DFT results

Task: estimate the N12-SX result for a neutral O interstitial in LaZnF5 (space group C2/c) (28-atom cell).
Answer: theoretical largest energy gap near the Fermi level 6.240 eV and theoretical HOMO-LUMO energy gap ΔE_HL 6.240 eV

Q: What does DFT (LDA) give for YO2 (space group C2/m) (remark: doubtful: it includes the strain energy of another functional's geometry)?
A: The formation energy from the elements is -3.38 eV/atom.

Task: estimate the DFT-r2SCAN result for Sc substituting for Y (16-fold site) in Y3Cu7Zn2 (space group C2/m) (1 in 9).
Answer: D(E) averaged from about 0.4 eV below to about 0.4 eV above E_F 0.543 states/eV per atom

Q: What does DFT-HSE06 give for Ba1 Co1 La2 O12 Sr1 Te2 (space group R3)?
A: The S-wave velocity of the polycrystalline material is 2.845 km/s and the Debye characteristic temperature from elastic data is 397.3 K.

Task: estimate the r2SCAN+D3(BJ) result for the Hf1 N1 W1 (11-20) surface (space group P3m1) (d_slab = 4.7 Å).
Answer: theoretical band gap 0.00 eV

Task: estimate the HSE03 result for Ni1 Rh3 Zn4 (space group P4/mmm).
Answer: D(E) averaged from about 0.4 eV below to about 0.4 eV above E_F 0.349 states/eV per atom

Task: estimate the DFT-r2SCAN result for a neutral Te-on-Ca antisite in CaAg2TeSe4 (space group Imma) (32-atom cell).
Answer: D(E) averaged from about 0.4 eV below to about 0.4 eV above E_F 0.237 states/eV per atom

Task: estimate the DFT-PBEsol result for As7 Ca2 Ir8 La2 P1 (space group I4mm) (remark: doubtful: the cell and its end members may not have kept one structure).
Answer: ΔE_mix vs. P4/mmm CaLaIr₄P₄ and P4/mmm CaLaIr₄As₄ -3.242 meV per atom

Task: estimate the DFT-r2SCAN result for silicon on the gallium site (site 1 of 2) in ordered Ga₀.₇₅Al₀.₂₅As (space group P-4m2) (16.7% Si substitution).
Answer: lattice parameter a 4.046 Å, length of lattice vector c 11.13 Å, mean distance between the dopant and its 4 nearest neighbours 2.399 Å and atomic volume change ΔΩ/Ω_0 -0.009 %

Q: What does DFT-PBEsol give for the Fe1 Ge1 Y1 (100) surface (space group I4/mmm) (d_slab = 4.0 Å)?
A: The mean NN distance is 2.439 Å, the film thickness t from the outermost nuclear positions is 2.220 Å and the closest atom–atom distance is 2.282 Å.

Q: What does DFT-PBEsol give for the Co1 Ru1 Si2 Ta2 (11-20) surface (space group R-3m) (d_slab = 3.9 Å)?
A: The surface energy per unit area is 2.11 J m-2.

Q: What does HSE12+SOC give for the Ta1 V1 W4 (110) surface (space group P4/mmm) (d_slab = 6.7 Å)?
A: The electron work function is 4.93 eV.

Task: estimate the r2SCAN+D3(BJ) result for chlorine on the sulfur site (site 2 of 3) in Pd1 S6 Ta2 (space group C2/m) (1-in-18 replacement).
Answer: ΔE_sub -0.01 eV

Task: estimate the r2SCAN+D3(BJ)-ATM result for a neutral molybdenum antisite on the tungsten site (site 1 of 3) in Mo1 N5 Ta1 W3 (space group P3m1) (40 atoms per supercell).
Answer: D(E) averaged from about 0.4 eV below to about 0.4 eV above E_F 0.448 states/eV per atom

Q: What does DFT-r2SCAN give for Al1 In1 Se3 (space group Cc)?
A: The bulk modulus is 30 GPa.

Task: estimate the rMS-RPBEl result for a neutral bismuth antisite on the platinum site (11-fold site) in Bi1 Pt5 Si1 (space group P4/mmm) (28-atom simulation cell, with respect to the elemental phases) (remark: doubtful: it includes the strain energy of another functional's geometry).
Answer: E_form 1.98 eV